r2SCAN + SOC run on Cs2PdI6 [I4/mmm] finished: spin-splitting energy ΔE (VB) = 0.00 meV, spin-splitting coefficient αVB = 0.00 eV Å, spin-orbit-induced spin splitting in the conduction band = 0.00 meV, spin-splitting coefficient αCB = 0.00 eV Å
r2SCAN + SOC run on CsNa3(NO3)4 [R32] finished: spin-splitting energy ΔE (VB) = 0.00 meV, spin-orbit-induced spin splitting in the conduction band = 0.00 meV
r2SCAN + SOC run on Y2SnCl8 [C2/m] finished: spin-splitting energy ΔE (VB) = 0.00 meV, spin-splitting coefficient αVB = 0.00 eV Å, spin-orbit-induced spin splitting in the conduction band = 0.00 meV, spin-splitting coefficient αCB = 0.00 eV Å
r2SCAN + SOC run on AuScSe2 [R-3m] finished: spin-splitting energy ΔE (VB) = 0.00 meV, spin-splitting coefficient αVB = 0.00 eV Å, spin-orbit-induced spin splitting in the conduction band = 0.00 meV, spin-splitting coefficient αCB = 0.00 eV Å
r2SCAN + SOC run on LiAgTc2O8 [P-3m1] finished: spin-splitting energy ΔE (VB) = 0.00 meV, spin-splitting coefficient αVB = 0.00 eV Å, spin-orbit-induced spin splitting in the conduction band = 0.00 meV, spin-splitting coefficient αCB = 0.00 eV Å
r2SCAN + SOC run on Fr2KYI6 [Fm-3m] finished: spin-splitting energy ΔE (VB) = 0.00 meV, spin-splitting coefficient αVB = 0.00 eV Å, spin-orbit-induced spin splitting in the conduction band = 0.00 meV, spin-splitting coefficient αCB = 0.00 eV Å
r2SCAN + SOC run on La2AgScSe5 [Cmc21] finished: spin-splitting energy ΔE (VB) = 0.00 meV, spin-splitting coefficient αVB = 0.09 eV Å, spin-orbit-induced spin splitting in the conduction band = 0.00 meV, spin-splitting coefficient αCB = 0.10 eV Å
r2SCAN + SOC run on C2H10MgN8O4 [P21/c] finished: spin-splitting energy ΔE (VB) = 0.00 meV, spin-splitting coefficient αVB = 0.00 eV Å, spin-orbit-induced spin splitting in the conduction band = 0.00 meV, spin-splitting coefficient αCB = 0.00 eV Å
r2SCAN + SOC run on KAc(CN2)2 [I422] finished: spin-splitting energy ΔE (VB) = 51 meV, spin-orbit-induced spin splitting in the conduction band = 49 meV, spin-splitting coefficient αCB = 0.31 eV Å
r2SCAN + SOC run on RbK3Na2Cl6 [C2/m] finished: spin-splitting energy ΔE (VB) = 0.00 meV, spin-splitting coefficient αVB = 0.00 eV Å, spin-orbit-induced spin splitting in the conduction band = 0.00 meV, spin-splitting coefficient αCB = 0.00 eV Å
r2SCAN + SOC run on Rb2Na3InO4 [Pnnm] finished: spin-splitting energy ΔE (VB) = 0.00 meV, spin-splitting coefficient αVB = 0.00 eV Å, spin-orbit-induced spin splitting in the conduction band = 0.00 meV, spin-splitting coefficient αCB = 0.00 eV Å
r2SCAN + SOC run on Rb3Na2CeF9 [P-3m1] finished: spin-splitting energy ΔE (VB) = 0.00 meV, spin-splitting coefficient αVB = 0.00 eV Å, spin-orbit-induced spin splitting in the conduction band = 0.00 meV, spin-splitting coefficient αCB = 0.00 eV Å
r2SCAN + SOC run on Cs2Hg6S7 [P42nm] finished: spin-splitting energy ΔE (VB) = 4 meV, spin-orbit-induced spin splitting in the conduction band = 0.00 meV
r2SCAN + SOC run on RbCd(NO2)3 [R3] finished: spin-splitting energy ΔE (VB) = 0.00 meV, spin-splitting coefficient αVB = 0.08 eV Å, spin-orbit-induced spin splitting in the conduction band = 1 meV
r2SCAN + SOC run on RaZr(PO4)2 [C2/m] finished: spin-splitting energy ΔE (VB) = 0.00 meV, spin-splitting coefficient αVB = 0.00 eV Å, spin-orbit-induced spin splitting in the conduction band = 0.00 meV, spin-splitting coefficient αCB = 0.00 eV Å
r2SCAN + SOC run on BaLa2In2O7 [P42/mnm] finished: spin-splitting energy ΔE (VB) = 0.00 meV, spin-splitting coefficient αVB = 0.00 eV Å, spin-orbit-induced spin splitting in the conduction band = 0.00 meV, spin-splitting coefficient αCB = 0.00 eV Å
r2SCAN + SOC run on Rb3Ca2F7 [I4/mmm] finished: spin-splitting energy ΔE (VB) = 0.00 meV, spin-splitting coefficient αVB = 0.00 eV Å, spin-orbit-induced spin splitting in the conduction band = 0.00 meV, spin-splitting coefficient αCB = 0.00 eV Å
r2SCAN + SOC run on AgBiTeSe [P63mc] finished: spin-splitting energy ΔE (VB) = 0.00 meV, spin-orbit-induced spin splitting in the conduction band = 0.00 meV
r2SCAN + SOC run on Sr3Ag2Br8 [C2/m] finished: spin-splitting energy ΔE (VB) = 0.00 meV, spin-splitting coefficient αVB = 0.00 eV Å, spin-orbit-induced spin splitting in the conduction band = 0.00 meV, spin-splitting coefficient αCB = 0.00 eV Å
r2SCAN + SOC run on Na4Ca2TiP4 [Cc] finished: spin-splitting energy ΔE (VB) = 5 meV, spin-orbit-induced spin splitting in the conduction band = 0.00 meV
r2SCAN + SOC run on C16H15NO3S [P-1] finished: spin-splitting energy ΔE (VB) = 0.00 meV, spin-splitting coefficient αVB = 0.00 eV Å, spin-orbit-induced spin splitting in the conduction band = 0.00 meV, spin-splitting coefficient αCB = 0.00 eV Å
r2SCAN + SOC run on Ca2AuAs [Fm-3m] finished: spin-splitting energy ΔE (VB) = 0.00 meV, spin-splitting coefficient αVB = 0.00 eV Å, spin-orbit-induced spin splitting in the conduction band = 0.00 meV, spin-splitting coefficient αCB = 0.00 eV Å
r2SCAN + SOC run on At2Cl [C2] finished: spin-splitting energy ΔE (VB) = 88 meV, spin-orbit-induced spin splitting in the conduction band = 210 meV
r2SCAN + SOC run on CuScS2 [Pnma] finished: spin-splitting energy ΔE (VB) = 0.00 meV, spin-splitting coefficient αVB = 0.00 eV Å, spin-orbit-induced spin splitting in the conduction band = 0.00 meV, spin-splitting coefficient αCB = 0.00 eV Å
r2SCAN + SOC run on YSc3O6 [P21/m] finished: spin-splitting energy ΔE (VB) = 0.00 meV, spin-splitting coefficient αVB = 0.00 eV Å, spin-orbit-induced spin splitting in the conduction band = 0.00 meV, spin-splitting coefficient αCB = 0.00 eV Å
r2SCAN + SOC run on C13H13FO4S [P-1] finished: spin-splitting energy ΔE (VB) = 0.00 meV, spin-splitting coefficient αVB = 0.00 eV Å, spin-orbit-induced spin splitting in the conduction band = 0.00 meV, spin-splitting coefficient αCB = 0.00 eV Å
r2SCAN + SOC run on Sr3(AsO4)2 [P21/c] finished: spin-splitting energy ΔE (VB) = 0.00 meV, spin-splitting coefficient αVB = 0.00 eV Å, spin-orbit-induced spin splitting in the conduction band = 0.00 meV, spin-splitting coefficient αCB = 0.00 eV Å
r2SCAN + SOC run on Ca2GeAs2 [Cmc21] finished: spin-splitting energy ΔE (VB) = 15 meV, spin-orbit-induced spin splitting in the conduction band = 0.00 meV
r2SCAN + SOC run on MgAl2O4 [R3m] finished: spin-splitting energy ΔE (VB) = 0.00 meV, spin-orbit-induced spin splitting in the conduction band = 0.00 meV
r2SCAN + SOC run on Os3Al2Si3 [P-1] finished: spin-splitting energy ΔE (VB) = 0.00 meV, spin-splitting coefficient αVB = 0.00 eV Å, spin-orbit-induced spin splitting in the conduction band = 0.00 meV, spin-splitting coefficient αCB = 0.00 eV Å
r2SCAN + SOC run on Ba2Sr2Bi2Se [I4/mmm] finished: spin-splitting energy ΔE (VB) = 0.00 meV, spin-splitting coefficient αVB = 0.00 eV Å, spin-orbit-induced spin splitting in the conduction band = 0.00 meV, spin-splitting coefficient αCB = 0.00 eV Å
r2SCAN + SOC run on C3H5LiO4 [P21/c] finished: spin-splitting energy ΔE (VB) = 0.00 meV, spin-splitting coefficient αVB = 0.00 eV Å, spin-orbit-induced spin splitting in the conduction band = 0.00 meV, spin-splitting coefficient αCB = 0.00 eV Å